Calculated properties

the gas-phase reaction MnCp(CO)2(NH3) → MnCp(CO)(NH3) + CO by r²SCAN-D4//PBE0-D3(BJ) (remark: this method missed its lab check; a ground state's spin is unsure) -> bond dissociation energy at 298 K (as an enthalpy) 203.9 kJ mol⁻¹
cleavage of the In–O bond by HBr in water for the In(OH)2(H2O)-OIn(OH)2(H2O) cluster model of In2O3, with 3 extra waters treated explicitly, 1 mol L⁻¹ preassembled etchant, metal first coordinates the incoming group by PBE0-D3(BJ)/SMD//B3LYP-D4 (remark: this method missed its lab check; a structure keeps a stray imaginary mode; the metal has fewer neighbors than in many solids, so may react far more easily than its film; the metal may hold too few waters; ωB97M-V's barriers on metals are below measured ones; forms with a further bridge, which can be much lower, were left out) -> Δ‡G at 25 °C (greatest increase from the reactants or any preceding local minimum) 27.5 kJ mol⁻¹, log10 of the reaction rate per bond in 1/s from the Eyring equation at 25 °C with the preassociated etchant complex at 1 M 8.0
CCHCHCCHC adsorbed on Si-terminated C54-TiSi2(111) by optB88-vdW//rev-vdW-DF2 (remark: the same calculation in rev-vdW-DF2 missed its lab check; the surface itself rearranges) -> formation energy with CH4(g) and H2(g) as reference states 7.45 eV
gas-phase dissociative electron attachment e⁻ + ScCl2(NEtMe) → ScCl2⁻ + NEtMe by B2GP-PLYP-D3(BJ)//ωB97X-D3(BJ) (remark: not checked against measurements) -> minimum energy thermochemically required for the reaction at 0 K 2.46 eV
anatase TiO2 (I41/amd), Fe on Ti's site, in its lowest form at each charge by r2SCAN meta-GGA (remark: one charge would lose its carrier to a band; not checked against measurements) -> (-/2-) charge transition level above the VBM 2.71 eV, pressure coefficient of ε(-1/-2) − E_V 6 meV/GPa, pressure derivative of the (-1/-2) level depth below the conduction-band minimum -9 meV/GPa
the gas-phase dissociative electron attachment e⁻ + HfCl4(C2H4) → HfCl3(C2H4)⁻ + Cl by r²SCAN-D4//ωB97X-D3(BJ) (remark: not checked against measurements) -> minimum energy thermochemically required for the reaction at 0 K 1.75 eV
an O vacancy in amorphous In-Ga-Zn oxide (In:Ga:Zn = 1:3:6), 154-atom sample no. 8 by HISS + transition-state theory with r²SCAN prefactors (remark: a learned potential made the glass; not checked against measurements) -> base-10 logarithm of the defect diffusivity in cm²/s at 100 °C, Fermi energy at the conduction band edge, with trapping at charge 0 -26.1, base-10 logarithm of the defect diffusivity in cm²/s at 200 °C, Fermi energy at the conduction band edge, with trapping at charge 0 -20.8, base-10 logarithm of the defect diffusivity in cm²/s at 300 °C, Fermi energy at the conduction band edge, with trapping at charge 0 -17.3, base-10 logarithm of the defect diffusivity in cm²/s at 400 °C, Fermi energy at the conduction band edge, with trapping at charge 0 -14.8
reaction Al(N(CH3)2)3F* → Al(N(CH3)2)2F* + N(CH3)2* on Al-terminated γ-TiAl(110) by rev-vdW-DF2 (remark: this method missed its lab check) -> forward activation barrier from the adsorbed reactant 0.56 eV
surface reaction CH2NH_ads → CH2_ads + NH_ads on Al3Ta(110), Al termination by rev-vdW-DF2 -> r(C···N) of the scissile bond in the transition structure 2.20 angstrom, magnitude of the TS imaginary frequency with the slab atoms held fixed 383 cm-1, transition-state net Bader charge of the adsorbate -1.89 e, ZPVE correction to the forward barrier height -0.11 eV
clean (0001) surface of ruthenium, reaction Ru(tmm)(CO)3 → C7H5O3Ru* + H* (by C-H scission; Ru(tmm)(CO)3 = tricarbonyl(trimethylenemethane)ruthenium) at a full inhibitor layer of trimethylamine (bound by NMe3 → C3H8N* + ½ H2; 3.2 per nm²), slab cell with a surface area of 1.57 nm² by r²SCAN+rVV10 (remark: not checked against measurements) -> transition-state energy relative to the separated reactants 0.52 eV, energy barrier with respect to the adsorbed state 1.22 eV, change in transition-state energy due to the inhibitor (inhibited − uninhibited, most favorable site on each) 4.15 eV, E(adsorbed products) − E(separated reactants) 0.01 eV
wurtzite ZnO (P63mc), Sn on Zn's site next to a vacancy of Zn, charge +1, spin 1/2, about C1 symmetry, nucleus: Sn with 5 O at 1.92 to 2.28 Å, part of the defect, 4.41 Å from the atom with the most spin by r²SCAN on HSE06 geometries (remark: the isotropic part lacks core polarization) -> a_iso(¹¹⁹Sn) 6.46 MHz, anisotropic part (A∥ − a)/2 of the ¹¹⁹Sn hyperfine interaction -0.21 MHz
wurtzite-type AlN with zinc substituted on 16.7% and silicon on 16.7% of the cation sites, (0001) monodomain film, in-plane biaxial strain +2%, a single quasi-random Al32Zn8Si8N48 configuration by DFT (PBEsol) (remark: not checked against measurements) -> second-order elastic constant C11 325 GPa, second-order elastic constant C12 105 GPa, second-order elastic constant C13 101 GPa, second-order elastic constant C33 311 GPa, second-order elastic constant C44 106 GPa
formation of [Ir(OH)6]²⁻(aq) and H⁺(aq) from [Ir(OH)5(H2O)]⁻(aq) by LC-ωPBE-D3(BJ)/SMD//B3LYP-D4 with no outer waters and a literature proton hydration energy (remark: the same calculation in ωB97M-V/SMD missed its lab check; the method's mean absolute error on like measurements is 4.1 log units) -> pK_a at 25 °C 12.6
Mo5Si3 (I4/mcm), interstitial Mo by DFT (PBEsol) (remark: not checked against measurements; its lowest form is Mo on Si's site plus Si interstitial) -> effective formation energy at 300 °C and exact stoichiometry 5.59 eV, complex binding energy (Mo on Si's site and Si interstitial, isolated defects minus complex) 0.48 eV
InGaZnO4 (P2/m), vacancy of Ga next to interstitial H, Ga and Zn ordered in rows, charge -2, Cs symmetry, local vibrational mode: the 3rd highest of 3, a bend or wag of H across its bond to O by PBEsol at r²SCAN's lattice -> harmonic wavenumber 818 cm-1
HfO2 (Pca21), point defect V(O), energetically preferred configuration in each charge state by HSE06 hybrid DFT (remark: not checked against measurements) -> relaxation volume of the defect with charge 0 -2.0 Å^3, slope of the defect formation energy versus biaxial strain in the (001) plane (tensile positive) for charge state 0 13 meV/%, ∂E_form/∂ε for [100] uniaxial loading with free lateral relaxation, tensile strain positive, charge 0 7 meV/%